DFT results

Formula; Symmetry; Case; Functional; Result; lab value
GaAl2As3 (010); #44; 12.2 Å film; HSE06@PBE; electron affinity 3.83 eV; -
Si4Ge3Sn; Pm; -; PBEsol; formation energy per atom 0.07 eV atom⁻¹; -
B1 SrS; -; -; GW (G0W0@PBE); computed band gap 3.91 eV; band gap 4.1 eV (298 K)
Ta2NbN3; #190; -; PBE; N(E) within ~0.4 eV of EF 0.118 states/eV per atom; -